Simulation summary

| Compound | Symmetry | System | Theory | Remark | Result | measured |
|---|---|---|---|---|---|---|
| monoclinic barium bismuthate | C2/m, No. 12 | - | DFT (r2SCAN) | - | mean Bi–neighbor distance (6 nearest neighbors) 2.213 angstrom | - |
| TaSi3C4 | P-43m, No. 215 | - | DFT (PBE) | doubtful | N(E) within ~0.4 eV of E_F 0.386 states/eV per atom | - |
| ordered Sc0.25Ga0.5Al0.25N | P3m1, No. 156 | - | hybrid DFT (HSE06) | - | calculated largest gap near E_F 3.572 eV; calculated occupied-unoccupied gap 3.572 eV | - |
| intermetallic SnIn | C2/m, No. 12 | - | DFT (r2SCAN) | - | ΔH_f 0.12 eV atom⁻¹ | - |
| indium gallium phosphide (In2Ga5P7) | R3m, No. 160 | - | GFN1-xTB (tight binding) | - | elastic stiffness coefficient c44 31.45 GPa | - |
| intermetallic Li3ZnSn | R3m, No. 160 | - | DFT (PBEsol) | - | ΔH_f -0.32 eV atom⁻¹ | - |
| geikielite (MgTiO3) | R-3 | - | WC | doubtful: it includes the strain energy of another functional's geometry | ΔH_f -3.05 eV atom⁻¹ | formation enthalpy = -1572.6 kJ/mol (trigonal, 298 K) |
| CoNiGeSi(100) surface | P21, No. 4 | t_film = 9.1 Å | DFT (PBE) | - | E_vac − E_F 4.53 eV | - |
| wurtzite zinc oxide | P63mc, No. 186 | neutral oxygen interstitial, 36-atom supercell, Zn-rich conditions | PET-OMat-S+D3(BJ) (machine-learned potential) | - | energy of formation 4.74 eV | - |
| beryllium zinc oxide (BeZnO2) | P3m1, No. 156 | - | SevenNet-l3i5 (machine-learned potential) | - | ΔH_f -1.94 eV atom⁻¹ | - |
| ordered CdS0.8Se0.2(100) surface | Imm2, No. 44 | t_film = 6.2 Å | DFT (PBEsol) | - | mean nearest-neighbour (NN) spacing 2.487 angstrom; film thickness (nucleus to nucleus) 4.670 angstrom; separation of the closest pair of atoms 2.452 angstrom | - |
| L11 CuNi(11-20) surface | - | t_film = 5.0 Å | DFT (PBEsol) | doubtful | N(E) within ~0.2 eV of E_F 1.391 states/eV per atom | - |
| B2 HfRu(110) surface | - | t_film = 11.4 Å | DFT (PBEsol) | - | mean nearest-neighbour (NN) spacing 2.717 angstrom; film thickness (nucleus to nucleus) 9.086 angstrom; separation of the closest pair of atoms 2.630 angstrom | - |
| intermetallic AuTlGa | Imma, No. 74 | - | DFT (PBEsol) | doubtful: it includes the strain energy of another functional's geometry | AuTl2–AuGa2 mixing energy (I4/mcm endmembers as reference) 32.39 meV/atom | - |
| Sr4SeS3 | Pm-3m | - | PET-OMAD-S+D3(BJ) (machine-learned potential) | - | ΔH_f -2.31 eV atom⁻¹ | - |
| PdNiGeSi | Pmn21, No. 31 | - | SevenNet-l3i5 (machine-learned potential) | - | frequency of the lowest Γ-point optical mode (negative values denote imaginary frequencies) 77.80 cm⁻¹ | - |
| manganese indium aluminum oxide (MnInAlO4) | Imma, No. 74 | neutral oxygen vacancy (next to 2 Al, 1 In and 1 Mn), 28 atoms per supercell | DFT (PBEsol) | not the ground state | net spin magnetic moment per cell 20 μB; highest spin moment of any atom 4.383 μB | - |
| ordered Si0.25Ge0.75C | - | nanosheet | PET-MAD-S 1.6 (machine-learned potential) | - | average two-dimensional elastic modulus E_2D 149.5 N/m | - |
| intermetallic Cs3Ba | Fm-3m, No. 225 | - | DFT (PBE) | - | K_0 9 GPa | - |
| Cs4NaAgTa2S8 | F222, No. 22 | - | DFT (PBEsol) | - | m_e* 1.98 m_0 | - |
| LuScSi2O7 | C2, No. 5 | neutral lutetium interstitial, 33-site supercell, all Δμ = 0 relative to the elemental phases | DFT (PBEsol) | doubtful | energy of formation 3.69 eV | - |
| KMgSb | P4/nmm | (100) surface, 19.4 Å film | r2SCAN+rVV10 | doubtful: it includes the strain energy of another functional's geometry | surface energy 0.56 J/m² | - |
| Sb2S2Te | Cm | - | DFT-LDA | - | direction-averaged hole mass m_h (harmonic mean) 0.159 m_0 | - |
| ordered Ba0.5Sr0.5Pd2As2 | C2/m, No. 12 | neutral arsenic vacancy (site 1 of 2), 30-site supercell, all Δμ = 0 relative to the elemental phases | DFT (PBE) | - | energy of formation 1.35 eV | - |
| CdI2-type platinum diselenide | - | neutral fluorine interstitial defect, 27 atoms per supercell | PBE+D3(BJ) | - | N(E) within ~0.4 eV of E_F 0.234 states/eV per atom | - |
| silicon carbide | P-6m2, No. 187 | - | revPBE | - | calculated E_g 0.56 eV | SiC (α, P63mc): band gap = 3.0 eV (300 K) |
| TaAsCl | R3m | - | PBE+D3(BJ) | - | ΔH_f -0.51 eV atom⁻¹ | - |
| WMoSi4 | C2/m | neutral Mo vacancy, 36-atom cell | WC | - | N(E) within ~0.4 eV of E_F 0.132 states/eV per atom | - |
| tantalum niobium carbide (TaNbC) | P3m1, No. 156 | neutral tantalum interstitial, 27-site supercell, all Δμ = 0 relative to the elemental phases | DFT (r2SCAN) | doubtful: it includes the strain energy of another functional's geometry | energy of formation 8.25 eV | - |
| ordered W0.5Mo0.5S1.5Te0.5 | P3m1, No. 156 | substitutional bromine impurity at the sulfur site (site 2 of 3), +3% biaxial strain in the (0001) plane (indexed on the ordered cell), 1 in 12 | r2SCAN+rVV10 | - | calculated occupied-unoccupied gap 0.000 eV | - |
| potassium iron arsenide (KFe2As2) | I4/mmm, No. 139 | neutral iron vacancy, 25-site supercell, all Δμ = 0 relative to the elemental phases | MACE-MPA-0 (machine-learned potential) | - | energy of formation 0.66 eV | - |
| hafnium titanium carbide (Hf4Ti4C5) | C2/m, No. 12 | - | SevenNet-l3i5 (machine-learned potential) | - | ΔH_f -0.77 eV atom⁻¹ | - |